Formula	Symmetry	Functional	Remark	Result
SnMgAsP(001) surface	I2_12_12_1	r2SCAN	may be polar	surface energy per unit area 1.01 J/m2
ordered AgTe1.5S0.5	Cc	HSE06	-	calculated minimum direct energy gap 1.73 eV; calculated E_gap with SO coupling 1.45 eV; ρ 5.77 g/cm3; energy relative to the most stable decomposition products 28 meV atom⁻¹